Simulation summary

* Ba2CuO3 (space group Immm), -1.6% biaxial strain in the (001) plane: DFT (r2SCAN) maximum first-shell bond length around copper 2.025 Å, lattice strain perpendicular to the (001) planes 1.295 %
* BaCu₂P₂ (space group P4/nmm), (001) in-plane biaxial strain of +3%: DFT (r2SCAN) (remark: doubtful) maximum first-shell bond length around copper 2.570 Å